Calculated properties

crystal  symmetry  system  functional  remark  result
TiO$_2$ (anatase, 8 f.u.) with In on 1 of the Ti sites and 1 H in interstitial positions  -  fully optimized lattice, most stable atomic arrangement found  LDA  the same calculation in r2SCAN+rVV10 missed its lab check; these methods wrongly put other TiO2 phases below rutile  ΔE$_{tot}$ w.r.t. the rutile-type phase 17.3 meV per formula unit
nickel disilicide  Fm$\bar{3}$m  freestanding 0.62 nm thick membrane with (111) surface orientation, made, 6 atomic layers thick, terminated on each side by Si 0.78 Å above the next Ni plane before relaxation, ordered top-side Cl adsorption at 8×10¹⁴ atoms/cm², [1$\bar{2}$1] transport at 300 K  RPBE on rescaled r²SCAN geometries  not checked against measurements; for the clean film: a slightly lower magnetic state may exist  G$_{bal}$/G$_{bal}$,clean along the same crystal direction 0.980
the reaction PtCl2(CO)2(g) + 4 SiH3Cl(g) → PtSi(s) + 3 SiCl2(g) + 2 CO(g) + 6 H2(g)  -  -  r²SCAN+rVV10//rev-vdW-DF2  this method missed its lab check, putting depositions too far uphill  electronic energy change of the reaction, ΔE 3.05 eV; ΔG$_{rxn}$ (200 °C, each gas at 1 bar) -1.00 eV; ΔG$_{rxn}$ (300 °C, each gas at 1 bar) -1.76 eV; ΔG$_{rxn}$ (400 °C, each gas at 1 bar) -2.51 eV
lanthanum-doped HfO$_2$, monoclinic P21/c polymorph, 6.25% cation-site substitution, 1.56% of O sites vacant as compensation  -  in-plane lattice fixed to the polar phase's (001) plane at +1% biaxial strain, most stable orientation of this phase, one Hf$_{30}$La$_2$O$_{63}$ special quasirandom structure  r²SCAN+rVV10  not checked against measurements  minimum pseudocubic lattice parameter 5.094 Å; middle pseudocubic lattice parameter 5.225 Å; long-axis lattice parameter of the pseudocubic cell 5.316 Å
gas-phase reaction LaCp3(AsH3) → LaCp3 + AsH3  -  -  a collision-limit estimate on r²SCAN-D4//PBE0-D3(BJ)  not checked against measurements  log10 of an upper bound on the high-pressure rate constant in s⁻¹ at 200 °C 12.9
dimethylaluminum chloride on Si(100)(2×1) with one H on every dimer atom  -  molecular adsorption, coverage 0.85 nm⁻²  CCSD(T)-corrected RPA+rSE//r²SCAN+rVV10  not checked against measurements; counts from the monomer, though the vapour can be largely dimers  adsorption energy (negative if bound) -0.58 eV
gas-phase DEA reaction CoF$_2$ + e⁻ → CoF⁻ + F  -  -  r²SCAN-D4//ωB97X-D3(BJ)  not checked against measurements  0 K thermochemical threshold energy 3.78 eV
Th-doped Ir Σ5 (310)[001] symmetric tilt grain boundary (fcc)  -  one solute per 0.94 nm² of boundary area  r2SCAN  only its sign was checked against measurements  Rice-Wang embrittlement energy per solute atom, signed negative for embrittlers and positive for cohesion enhancers, solute not redistributed after cleavage -1.16 eV; Δ(2γ_int), solute left at its as-cleaved site -0.20 J m⁻²